Computed values

Crystal & Case & Method & net magnetization [μB/atom] & lab value \\
\hline
gamma′-Fe$_4$N & opposite spins on successive (111) layers & PW91 & 0.00 & Fe4N (cubic, Pm-3m): saturation moment per atom = 1.78 μB (low temperature) \\